{"compound": "the reaction Ru(acac)3* → Ru(acac)2* + acac* on Ru(0001) precovered with 3.8 NH per nm²", "system": "1.59 nm² cell, acac: acetylacetonate", "method": "r2SCAN+rVV10//rev-vdW-DF2", "remark": "the same calculation in rev-vdW-DF2 missed its lab check on clean surfaces' barriers; the barrier may be too high, as the path starts above the reactants' lowest state; DFT didn't follow the whole path", "E_TS − E_IS, with the adsorbed reactant as initial state [eV]": 0.58}
{"compound": "the reaction CH2N* → HCN* + H* on Si-terminated C49-TiSi2(021) (axes a < c < b)", "method": "rev-vdW-DF2", "remark": "this method missed its lab check", "E_TS − E_IS, with the adsorbed reactant as initial state [eV]": 0.83}
{"compound": "the reaction BHOCH(CH2N(CH3)2)(CH3)* → dmap* + BH* on Cu(111)", "system": "dmap: 1-dimethylamino-2-propoxide", "method": "rev-vdW-DF2", "remark": "this method missed its lab check", "E_TS − E_IS, with the adsorbed reactant as initial state [eV]": 1.54}
{"compound": "surface reaction CCCC_ads → CCC_ads + C_ads at the Si-terminated (111) surface of CoSi2", "method": "optB88-vdW//rev-vdW-DF2", "remark": "the same calculation in rev-vdW-DF2 missed its lab check; the surface itself rearranges; the saddle has no imaginary mode on a rigid slab", "E_TS − E_IS, with the adsorbed reactant as initial state [eV]": 1.80}